{"compound": "monoclinic HfSSe", "space_group": "C2/m", "system": "two-dimensional (2D) nanosheet, 1L nanosheet", "method": "HSE06@PBE", "theoretical smallest direct gap [eV]": 1.761}
{"compound": "GaAl4As5", "space_group": "Cm", "system": "(010) surface, 8.0 Å film", "method": "DFT (r2SCAN)", "average nearest-neighbor distance [Å]": 2.430, "slab thickness d between the centres of the outermost atoms [Å]": 6.495, "shortest nearest-neighbor distance [Å]": 2.418}
{"compound": "monoclinic Mg₆Sb₂PAs", "space_group": "C2/m", "method": "DFT (PBEsol)", "density [g cm⁻³]": 3.268, "average nearest-neighbor distance [Å]": 2.645, "unit-cell parameter a [Å]": 9.407, "unit-cell parameter b [Å]": 8.472, "unit-cell edge length c [Å]": 6.316, "conventional unit cell angle β [°]": 90.83}
{"compound": "L12 Ni3Fe", "space_group": "Pm-3m", "system": "(111) surface, 4.1 Å film", "method": "DFT (PBE)", "workfunction [eV]": 4.94}
{"compound": "trigonal NbWCN", "space_group": "P3m1", "method": "DFT (PBE)", "unit-cell parameter a [Å]": 2.940, "unit-cell edge length c [Å]": 5.761, "density [g cm⁻³]": 11.65, "average nearest-neighbor distance [Å]": 2.202, "shortest nearest-neighbor distance [Å]": 2.173}
{"compound": "trigonal Cs₃SnPb₂I₉", "space_group": "P3̄m1", "method": "SevenNet-0 (machine-learned potential)", "average volume per atom [Å³ per atom]": 51.5}
{"compound": "hexagonal ZnTe", "space_group": "P6₃mc", "system": "neutral interstitial Zn, 36-site supercell, μ_Zn at the Zn-rich limit", "method": "PBE+D3", "remark": "doubtful: it includes the strain energy of another functional's geometry", "ΔE_f [eV]": 1.93}
{"compound": "(111) cubic Co₃Mn surface", "space_group": "Pm3̄m", "system": "3.9 Å thick film", "method": "PET-OMat-S (machine-learned potential)", "surface formation energy [J/m^2]": 2.18}
{"compound": "monoclinic Mg₂GeSiN₄", "space_group": "Pc", "system": "Ga incorporated on the Si sublattice, 1 out of 4", "method": "DFT-LDA", "total magnetic moment per cell [μB]": 0.947, "largest local spin magnetic moment μ_spin [μB]": 0.192}
{"compound": "LiF", "system": "Ag incorporated on the Li sublattice, 1 out of 16", "method": "HSE06@PBE", "theoretical widest band gap in the vicinity of the Fermi level [eV]": 6.150, "theoretical occupied-unoccupied gap [eV]": 6.150, "observed": "undoped LiF (NaCl structure, Fm-3m): band gap = 13.6 eV"}
{"compound": "alpha-quartz SiO2", "space_group": "P3121", "system": "(0001) surface, 5.5 Å film", "method": "DFT-LDA", "CBM depth below vacuum [eV]": 5.08, "observed": "SiO2 (phase not stated): electron affinity = 0.9 eV"}
{"compound": "Sc3Y2N5", "space_group": "I4/mmm", "method": "DFT (PBE)", "unit-cell parameter a [Å]": 3.328, "unit-cell edge length c [Å]": 23.31, "density [g cm⁻³]": 4.925, "average nearest-neighbor distance [Å]": 2.254, "shortest nearest-neighbor distance [Å]": 2.191}
{"compound": "gamma-Y₂Si₂O₇", "space_group": "P2₁/c", "system": "Zr incorporated on the Y sublattice, dopant: Zr, 12.5%", "method": "DFT (PBEsol)", "unit-cell parameter a [Å]": 4.680, "unit-cell parameter b [Å]": 10.79, "unit-cell edge length c [Å]": 5.576, "mean dopant–neighbour distance over the 6 closest atoms [Å]": 2.196, "atomic volume change ΔΩ/Ω_0 [%]": -0.771}
{"compound": "(110) tetragonal ScGaAl₂P₄ surface", "space_group": "P4/mmm", "system": "10.3 Å thick film", "method": "WC", "mean density of states in a window of roughly ±0.2 eV centred on E_F [states/eV per atom]": 0.317}
{"compound": "WTiSe₄", "system": "two-dimensional (2D) nanosheet", "method": "DFT (PBEsol)", "formation energy per atom [eV/atom]": -0.73}
{"compound": "Mg3Zn2O5", "space_group": "R-3m", "method": "DFT (PBE)", "theoretical widest band gap in the vicinity of the Fermi level [eV]": 2.842, "theoretical occupied-unoccupied gap [eV]": 2.842}
{"compound": "orthorhombic TiSnF₈", "space_group": "Cmmm", "method": "PBE0", "remark": "doubtful: it includes the strain energy of another functional's geometry", "mixing enthalpy with respect to I4/mmm SnF₄ and I4/mmm TiF₄ [meV per atom]": 0.773}
{"compound": "monoclinic YInAlN₃", "space_group": "Cm", "method": "DFT (r2SCAN)", "electron effective mass [m_0]": 0.35}
{"compound": "monoclinic Pt₈GeSi₃", "space_group": "P2/m", "system": "neutral Pt vacancy defect (next to 1 Ge, 6 Pt and 3 Si), 24 atoms/cell", "method": "DFT (r2SCAN)", "mean density of states in a window of roughly ±0.4 eV centred on E_F [states/eV per atom]": 0.298}
{"compound": "Co", "system": "(0001)-cut slab, ≈14 Å thick, Co → Fe substitution at the outermost Co sites", "method": "vdW-DF-C09", "mean density of states in a window of roughly ±0.2 eV centred on E_F [states/eV per atom]": 1.107, "spin polarization ratio near the Fermi energy [%]": -58.75, "largest local spin magnetic moment μ_spin [μB]": 2.553}
{"compound": "monoclinic SnSSe", "space_group": "P2₁/m", "system": "two-dimensional (2D) nanosheet, 1L nanosheet", "method": "PBE+D3(BJ)", "cleavage energy E_cl [J/m^2]": 0.33}
{"compound": "(001) cubic TaC surface", "system": "11.1 Å thick film", "method": "CHGNet 0.3.0 (machine-learned potential)", "surface formation energy [J/m^2]": 0.65, "observed": "TaC (phase not stated): mean surface energy = 1.29 J/m² (1373 K)"}
{"compound": "(112̄0) trigonal Zn₂SSe surface", "space_group": "P3m1", "system": "5.8 Å thick film", "method": "DFT (PBEsol)", "E_vac − E_VBM [eV]": 6.07}
{"compound": "monoclinic Sn₂P₂IBr", "space_group": "Cm", "method": "rev-vdW-DF2", "remark": "doubtful", "hole eff. mass (directional harmonic avg.) [m_0]": 0.604}